With r2SCAN+rVV10, we obtain for HgSbAsS₄ [P1] (remark: without LO-TO splitting) a highest optical phonon frequency at Γ of 367 cm-1.
Calculations on Na3LiTi2O6 [C2/c] with HSE (remark: without LO-TO splitting) yield a highest optical phonon frequency at Γ of 724 cm-1.
With r²SCAN, we obtain for Sc2(CN2)3 [P63/mcm] (remark: without LO-TO splitting) a highest optical phonon frequency at Γ of 2274 cm-1.
Calculations on Cs₂Y₂W₃O₁₃ [P6₃/mmc] with r²SCAN (remark: without LO-TO splitting) yield a highest optical phonon frequency at Γ of 1001 cm-1.
With r2SCAN+rVV10, we obtain for Li₂TiP₂ [I4̄2d] (remark: without LO-TO splitting) a highest optical phonon frequency at Γ of 390 cm-1.
With HSE, we obtain for two-layer pseudowollastonite (calcium metasilicate) [C2/c] (remark: without LO-TO splitting) a highest optical phonon frequency at Γ of 1178 cm-1.
With r²SCAN, we obtain for Rb₃TbF₆ [P2₁/c] (remark: without LO-TO splitting) a highest optical phonon frequency at Γ of 467 cm-1.
With r2SCAN+rVV10, we obtain for potassium dithiomolybdate (K₂MoO₂S₂) [C2/c] (remark: without LO-TO splitting) a highest optical phonon frequency at Γ of 882 cm-1.
With r2SCAN+D4, we obtain for LiICl4 [P-1] (remark: without LO-TO splitting) a highest optical phonon frequency at Γ of 285 cm-1.
Calculations on lithium hexafluoroniobate (LiNbF₆) [Fm3̄m] with r²SCAN (remark: without LO-TO splitting) yield a highest optical phonon frequency at Γ of 697 cm-1.
Calculations on Na2Al2O(BO3)2 [C2] with r²SCAN (remark: without LO-TO splitting) yield a highest optical phonon frequency at Γ of 1291 cm-1.
Calculations on sodium tribromide (NaBr₃) [R3̄m] with r²SCAN (remark: without LO-TO splitting) yield a highest optical phonon frequency at Γ of 176 cm-1.
With r²SCAN, we obtain for Na₂SrTa₂O₇ [I4/mmm] (remark: without LO-TO splitting) a highest optical phonon frequency at Γ of 809 cm-1.
Calculations on strontium iodate (Sr(IO₃)₂) [P2₁] with r²SCAN (remark: without LO-TO splitting) yield a highest optical phonon frequency at Γ of 833 cm-1.
Calculations on RbB₂F₇ [P1̄] with r2SCAN+rVV10 (remark: without LO-TO splitting) yield a highest optical phonon frequency at Γ of 1311 cm-1.
With r2SCAN+rVV10, we obtain for CsI₂O₅F [Cm] (remark: without LO-TO splitting) a highest optical phonon frequency at Γ of 842 cm-1.
With HSE, we obtain for magnesium peroxide (MgO₂) [P6₃/mmc] (remark: without LO-TO splitting) a highest optical phonon frequency at Γ of 1042 cm-1.
With r²SCAN, we obtain for RbTiF₅ [P4/m] (remark: without LO-TO splitting) a highest optical phonon frequency at Γ of 621 cm-1.
With r2SCAN+rVV10, we obtain for CsAuP [Cmce] (remark: without LO-TO splitting) a highest optical phonon frequency at Γ of 421 cm-1.
With r2SCAN+rVV10, we obtain for CsLiHfSe3 [Cmcm] (remark: without LO-TO splitting) a highest optical phonon frequency at Γ of 457 cm-1.
Calculations on Li3TlF6 [R3] with r²SCAN (remark: without LO-TO splitting) yield a highest optical phonon frequency at Γ of 459 cm-1.
Calculations on tetragonal barium zirconium sulfide with r2SCAN+rVV10 (remark: without LO-TO splitting) yield a highest optical phonon frequency at Γ of 436 cm-1.
Calculations on mercury(II) molybdate (HgMoO₄) [C2/c] with r2SCAN+D4 (remark: without LO-TO splitting) yield a highest optical phonon frequency at Γ of 931 cm-1.
With r²SCAN, we obtain for CaPa2N4 [Pnma] (remark: without LO-TO splitting) a highest optical phonon frequency at Γ of 708 cm-1.